Crystal & Case & Functional & Remark & Electronic adsorption energy ΔE$_{ads}$, exothermic negative [eV] \\
\hline
SiMe2(NMe2)2 adsorbed on α-cristobalite SiO2(101) with 4.9 single silanols per nm² & coverage 0.61 × 10¹⁴ cm⁻², molecular state & r2SCAN+rVV10 & this method missed its lab check & -1.03 \\